1. cubic BaZrO3, uniaxial [110] strain of -2.4%: SevenNet-0 (machine-learned potential) strain energy Es 6.075 meV/atom, uniaxial normal stress (compression negative) -5.275 GPa